DFT results

gas-phase reaction Rh(acac)(C2H4)2 → Rh(C2H4)2 + acac, acac: acetylacetonato | a collision-limit estimate on CCSD(T)//PBE0-D3(BJ) (remark: not checked against measurements) | log10 of the upper limit to the high-pressure-limit rate constant (s⁻¹) at 200 °C: -20.6 | log10 of the upper limit to the high-pressure-limit rate constant (s⁻¹) at 300 °C: -13.3 | log10 of the upper limit to the high-pressure-limit rate constant (s⁻¹) at 400 °C: -8.1
gas-phase reaction SiCl3Br → SiCl3 + Br | a collision-limit estimate on ωB97M-V//PBE0-D3(BJ) (remark: not checked against measurements) | log10 of the upper limit to the high-pressure-limit rate constant (s⁻¹) at 200 °C: -24.7 | log10 of the upper limit to the high-pressure-limit rate constant (s⁻¹) at 300 °C: -17.5 | log10 of the upper limit to the high-pressure-limit rate constant (s⁻¹) at 400 °C: -12.4
the gas-phase reaction ZrF4(NH3) → ZrF4 + NH3 | a collision-limit estimate on ωB97M-V//PBE0-D3(BJ) (remark: not checked against measurements) | log10 of the upper limit to the high-pressure-limit rate constant (s⁻¹) at 200 °C: 6.4 | log10 of the upper limit to the high-pressure-limit rate constant (s⁻¹) at 300 °C: 8.2 | log10 of the upper limit to the high-pressure-limit rate constant (s⁻¹) at 400 °C: 9.4
the gas-phase reaction TeCl(OSiMe3) → TeCl + OSiMe3 | a collision-limit estimate on PBE0-D3(BJ) (remark: not checked against measurements; spin-orbit coupling is treated only roughly) | log10 of the upper limit to the high-pressure-limit rate constant (s⁻¹) at 200 °C: -11.2 | log10 of the upper limit to the high-pressure-limit rate constant (s⁻¹) at 300 °C: -6.0 | log10 of the upper limit to the high-pressure-limit rate constant (s⁻¹) at 400 °C: -2.4
the gas-phase reaction Ti(C5Me5)Et3 → Ti(C5Me5)Et2 + Et | a collision-limit estimate on r²SCAN-D4//PBE0-D3(BJ) (remark: not checked against measurements) | log10 of the upper limit to the high-pressure-limit rate constant (s⁻¹) at 200 °C: -2.1 | log10 of the upper limit to the high-pressure-limit rate constant (s⁻¹) at 300 °C: 1.7 | log10 of the upper limit to the high-pressure-limit rate constant (s⁻¹) at 400 °C: 4.3
gas-phase reaction Ga(acnac) → Ga + acnac, acnac: 4-methylamino-3-penten-2-onato | a collision-limit estimate on PBE0-D3(BJ) (remark: not checked against measurements) | log10 of the upper limit to the high-pressure-limit rate constant (s⁻¹) at 200 °C: -25.6 | log10 of the upper limit to the high-pressure-limit rate constant (s⁻¹) at 300 °C: -18.2 | log10 of the upper limit to the high-pressure-limit rate constant (s⁻¹) at 400 °C: -12.9
gas-phase reaction BiH2(iBu) → BiH2 + iBu | a collision-limit estimate on CCSD(T)//PBE0-D3(BJ) (remark: not checked against measurements) | log10 of the upper limit to the high-pressure-limit rate constant (s⁻¹) at 200 °C: -3.0 | log10 of the upper limit to the high-pressure-limit rate constant (s⁻¹) at 300 °C: 0.8 | log10 of the upper limit to the high-pressure-limit rate constant (s⁻¹) at 400 °C: 3.5
gas-phase reaction Cr(CO)5(PH3) → Cr(CO)5 + PH3 | a collision-limit estimate on ωB97M(2)//PBE0-D3(BJ) (remark: not checked against measurements) | log10 of the upper limit to the high-pressure-limit rate constant (s⁻¹) at 200 °C: -0.5 | log10 of the upper limit to the high-pressure-limit rate constant (s⁻¹) at 300 °C: 2.8 | log10 of the upper limit to the high-pressure-limit rate constant (s⁻¹) at 400 °C: 5.1
the gas-phase reaction CuCl(PH3) → CuCl + PH3 | a collision-limit estimate on ωB97M(2)//PBE0-D3(BJ) (remark: not checked against measurements) | log10 of the upper limit to the high-pressure-limit rate constant (s⁻¹) at 200 °C: -3.7 | log10 of the upper limit to the high-pressure-limit rate constant (s⁻¹) at 300 °C: -0.1 | log10 of the upper limit to the high-pressure-limit rate constant (s⁻¹) at 400 °C: 2.5
gas-phase reaction PdBr → Pd + Br | a collision-limit estimate on ωB97M-V//PBE0-D3(BJ) (remark: not checked against measurements) | log10 of the upper limit to the high-pressure-limit rate constant (s⁻¹) at 200 °C: -10.3 | log10 of the upper limit to the high-pressure-limit rate constant (s⁻¹) at 300 °C: -6.1 | log10 of the upper limit to the high-pressure-limit rate constant (s⁻¹) at 400 °C: -3.1
the gas-phase reaction [Zn(OiPr)2]2 → 2 Zn(OiPr)2 | a collision-limit estimate on PBE0-D3(BJ) (remark: not checked against measurements) | log10 of the upper limit to the high-pressure-limit rate constant (s⁻¹) at 200 °C: 1.2 | log10 of the upper limit to the high-pressure-limit rate constant (s⁻¹) at 300 °C: 4.6 | log10 of the upper limit to the high-pressure-limit rate constant (s⁻¹) at 400 °C: 6.9
gas-phase reaction Mo(CO)5 → Mo(CO)4 + CO | a collision-limit estimate on r²SCAN-D4//PBE0-D3(BJ) (remark: not checked against measurements) | log10 of the upper limit to the high-pressure-limit rate constant (s⁻¹) at 200 °C: -0.3 | log10 of the upper limit to the high-pressure-limit rate constant (s⁻¹) at 300 °C: 2.9 | log10 of the upper limit to the high-pressure-limit rate constant (s⁻¹) at 400 °C: 5.2